First-principles data

TiVCP [P-3m1]; DFT (r2SCAN); N(EF) 0.26 per eV per atom
Ti6NbAl5 [Cmmm]; DFT (r2SCAN); N(EF) 0.78 per eV per atom
YRhIrIn [F-43m]; DFT (r2SCAN); N(EF) 0.25 per eV per atom
Ti2Ni9Sn [P4/mmm]; DFT (r2SCAN); N(EF) 0.16 per eV per atom
La3YNi4 [Pmm2]; DFT (r2SCAN); N(EF) 0.73 per eV per atom
Ni2Pd8Ag [C2/m]; DFT (r2SCAN); N(EF) 0.69 per eV per atom
La2IrZn2 [C2/m]; DFT (r2SCAN); N(EF) 0.66 per eV per atom
Yb3BiRu4O14 [R-3m]; DFT (r2SCAN); N(EF) 0.81 per eV per atom
Sr3YS4 [Cmmm]; r2SCAN+rVV10; N(EF) 0.23 per eV per atom
FeCo5Al6 [Cmmm]; DFT (r2SCAN); N(EF) 0.18 per eV per atom
MgTiNiPt [F-43m]; DFT (r2SCAN); N(EF) 0.30 per eV per atom
Ni2CuZn [P4/mmm]; DFT (r2SCAN); N(EF) 0.59 per eV per atom
CrFeSb [F-43m]; DFT (r2SCAN); N(EF) 0.63 per eV per atom
Ti3Ga7 [C2/m]; DFT (r2SCAN); N(EF) 0.44 per eV per atom
Mg2Rh [Cmcm]; DFT (r2SCAN); N(EF) 0.28 per eV per atom
In2Ga8Al [P4/mmm]; DFT (r2SCAN); N(EF) 0.40 per eV per atom
Zr6NiSi2 [P-62m]; DFT (r2SCAN); N(EF) 0.97 per eV per atom
HfZr5Zn4 [P4/mmm]; DFT (r2SCAN); N(EF) 0.56 per eV per atom
Mg2Au4InSn [R-3m]; DFT (r2SCAN); N(EF) 0.27 per eV per atom
Ca2Pd3As2 [C2/m]; DFT (r2SCAN); N(EF) 0.44 per eV per atom
LaFe3Al9 [C2/m]; DFT (r2SCAN); N(EF) 0.35 per eV per atom
Y6Ir5Al7 [P6_3/mcm]; DFT (r2SCAN); N(EF) 0.46 per eV per atom
SrCu3Al5 [Cmcm]; DFT (r2SCAN); N(EF) 0.30 per eV per atom
Mg6RhCu5 [Cmmm]; DFT (r2SCAN); N(EF) 0.34 per eV per atom
Ba4Mg3Zn [P4/mmm]; DFT (r2SCAN); N(EF) 0.77 per eV per atom
MgMn3Pt12 [P4/mmm]; DFT (r2SCAN); N(EF) 0.75 per eV per atom
HfZr2Ni3PdAs4 [Pm]; DFT (r2SCAN); N(EF) 0.12 per eV per atom
Zr2Ti4In3N3 [C2/c]; DFT (r2SCAN); N(EF) 0.47 per eV per atom
Ni3CuGe [Cmcm]; DFT (r2SCAN); N(EF) 0.50 per eV per atom
K5Pb24 [I-43m]; DFT (r2SCAN); N(EF) 0.21 per eV per atom
Y3C4 [P4/mnc]; DFT (r2SCAN); N(EF) 0.20 per eV per atom
Cu2PtS4 [Imma]; DFT (r2SCAN); N(EF) 0.39 per eV per atom